DFT results

ZrSnSi2O8 (space group Immm)
functional: rigid-ion Morse (force field)
volume: 10.3 Å³ per atom